Computed values

At the BEEF-vdW on rev-vdW-DF2 geometries level, an ordered monolayer of the sulfonic acid C6H6O3S (R-SO3H → RSO3* + ½ H2, R = phenyl) on unmodified NiAl (110) surface (remark: this kind of calculation missed its lab check) shows a packing density with the lowest energy per molecule (out of 3.46 and 4.33) of 3.46 molecules/nm². According to optB88-vdW on rev-vdW-DF2 geometries, an ordered monolayer of the silanetriol C11H27NO3Si (O-H* + R-Si(OH)3 → O-Si(OH)2R* + H2O, R = 11-aminoundecyl) on hydroxylated α-Al2O3(0001), with 15.3 bridging OH per nm² (remark: this kind of calculation missed its lab check; the silanes aren't cross-linked) has a packing density with the lowest energy per molecule (out of 3.41 and 5.11) of 3.41 molecules/nm². According to rev-vdW-DF2, an ordered monolayer of the thiol C6H5F9S (R-SH → RS* + H*, R = 1H,1H,2H,2H-perfluorohexyl, H* on a surface anion) on unpassivated (10-10) face of wurtzite ZnO (remark: this kind of calculation missed its lab check) has a packing density with the lowest energy per molecule (out of 1.99, 2.39 and 2.98) of 1.99 molecules/nm². According to BEEF-vdW on rev-vdW-DF2 geometries, an ordered monolayer of the amine C4H11N (R-NH2 → RNH2*, R = butyl) on unmodified MgO (100) surface (remark: this kind of calculation missed its lab check) has a packing density with the lowest energy per molecule (out of 3.25, 3.79 and 4.55) of 4.55 molecules/nm². At the optB88-vdW on rev-vdW-DF2 geometries level, an ordered monolayer of the thiol C18H38S (R-SH → RS* + H*, R = octadecyl, H* on a surface anion) on clean rutile GeO<sub>2</sub>(110) slab (remark: this kind of calculation missed its lab check; sensitive to the slab's thickness; at one density or more, not every molecule is bonded to the surface; at one density or more, protons moved, so the layer isn't quite the equation's product) shows a packing density with the lowest energy per molecule (out of 2.8, 3.74 and 4.2) of 2.80 molecules/nm². According to r²SCAN+rVV10 on rev-vdW-DF2 geometries, an ordered monolayer of the amine C4H11N (R-NH2 → RNH2*, R = butyl) on clean rutile TiO<sub>2</sub>(110) slab (remark: this kind of calculation missed its lab check; sensitive to the slab's thickness; at one density or more, not every molecule is bonded to the surface) has a packing density with the lowest energy per molecule (out of 2.61, 3.49 and 5.23) of 2.61 molecules/nm². According to r²SCAN+rVV10 on rev-vdW-DF2 geometries, an ordered monolayer of the silanetriol C8H20O3Si (O-H* + R-Si(OH)3 → O-Si(OH)2R* + H2O, R = octyl) on hydroxylated monoclinic ZrO2(-111), with 4.5 bridging OH per nm² (remark: this kind of calculation missed its lab check; the silanes aren't cross-linked; at one density or more, includes a rearrangement of the surface; at one density or more, protons moved, so the layer isn't quite the equation's product) has a packing density with the lowest energy per molecule (out of 2.25 and 4.51) of 2.25 molecules/nm². According to r²SCAN+rVV10 on rev-vdW-DF2 geometries, an ordered monolayer of the alcohol C8H18O (R-OH → RO* + H*, R = octyl, H* on a surface anion) on unmodified GaN (10-10) surface (remark: this kind of calculation missed its lab check) has a packing density with the lowest energy per molecule (out of 2.43, 3.04 and 4.06) of 4.06 molecules/nm².